PET-MAD-S 1.6 (machine-learned potential) run on MgLu (space group P-6m2, hexagonal), (11-20) surface plane, 9.8 Å thin film finished: γ_surf = 1.02 J/m²
PET-OMAD-S (machine-learned potential) run on HfTiC (space group R3m, rhombohedral), (11-20) surface plane, 7.9 Å thin film finished: γ_surf = 2.66 J/m²
MACE-MPA-0 (machine-learned potential) run on ZnTe (space group F-43m), (110) surface, 13.1 Å film finished: γ_surf = 0.20 J/m²; vs experimental value: surface energy = 0.56 J/m² ((110) face, fracture energy, fracture experiments)
PET-OMAD-S (machine-learned potential) run on B1 rubidium hydride, (0 0 1) surface plane, 11.9 Å thin film finished: γ_surf = 0.13 J/m²
RPBE run on β-trisilicon tetranitride, (0001) surface plane, 4.4 Å thin film (remark: doubtful: it includes the strain energy of another functional's geometry) finished: γ_surf = 2.62 J/m²; vs experimental value: Si3N4 (phase not stated): mean surface energy = 1.8 J/m² (powder, clean, not oxidised)
PBEsol run on YGa2 (space group P6/mmm, hexagonal), (11-20) surface plane, 6.3 Å thin film (remark: doubtful: it includes the strain energy of another functional's geometry) finished: γ_surf = 1.40 J/m²
PBEsol run on tetragonal WSi2 (space group I4/mmm), (001) surface, 7.8 Å film finished: γ_surf = 2.75 J/m²
PBEsol run on Zr2NbMoC4 (space group C2/m, monoclinic), (0 1 0) surface plane, 8.0 Å thin film (remark: doubtful: it includes the strain energy of another functional's geometry) finished: γ_surf = 3.15 J/m²